{"formula": "m-HfO2", "case": "pair made of a N-on-O substitution and a C-on-O substitution, charge +3, on the O site with 3 Hf at 2.04 to 2.14 Å, atom: Hf with 5 O at 2.00 to 2.11 Å, 1 N at 2.33 Å and 1 C at 2.47 Å, 2.3 Å from the defect", "xc": "HSE06 ΔSCF on r2SCAN geometries", "remark": "such values missed their lab check, which had only other elements; the frozen core may make Hf's shifts 10 to 20% too large", "Hf 4f core-level binding energy shift from the defect-free crystal [eV]": 1.02}
{"formula": "TiN(001)/m-HfO2(010)/TiN(001) (+3.7 O/nm²)", "case": "Hf atom (bonded to 1 N at 1.99 Å and 5 O at 2.04 to 2.36 Å; bonded to the added N; 3.0 Å into the monoclinic HfO2(010) from the electrode's outer plane) at interstitial N (1.7 Å into the monoclinic HfO2(010) from the electrode's outer plane) in a stack", "xc": "PBEsol ΔSCF on r2SCAN geometries", "remark": "atoms' shifts narrowly missed their lab check; one small model of the interface; includes a wider rearrangement of the stack; the shift's zero is unsure by a few tenths of an eV; the frozen core made Hf's shifts 21% too large in test molecules", "ΔEB(Hf 4f) with respect to the mean EB 3 to 5.5 Å from the metal in monoclinic HfO2(010) without the defect [eV]": -0.81, "Hf 4f initial-state BE shift relative to the average for atoms between 3 and 5.5 Å from the metal in pristine monoclinic HfO2(010) [eV]": -0.54, "total minus initial-state Hf 4f binding-energy shift, both referenced to the average 3–5.5 Å from the metal in monoclinic HfO2(010) without the defect [eV]": -0.27}
{"formula": "amorphous SiO2 with a monoclinic HfO2(001) overlayer", "case": "Hf atom (bonded to 5 O at 2.04 to 2.17 Å and 1 Si at 2.79 Å; 2.1 Å from the defect's centre; 1.2 Å into the monoclinic HfO2 from the interface) at an O vacancy (charge 0; 0.5 Å into the monoclinic HfO2 from the interface) in a stack", "xc": "PBEsol ΔSCF on HSE06 geometries", "remark": "atoms' shifts narrowly missed their lab check; one small model of the interface; the frozen core made Hf's shifts 21% too large in test molecules", "Hf 4f core-level shift (CLS) referenced to the same atom in the defect-free cell [eV]": -0.35, "Hf 4f chemical shift due to initial-state effects, relative to the same atom in the defect-free system [eV]": -0.14, "final-state contribution to the Hf 4f core-level shift relative to the same atom without the defect [eV]": -0.21}